Simulation summary

According to r²SCAN, Cd2SiO4 (Pnma, #62) has an energy of formation of -2.03 eV per atom.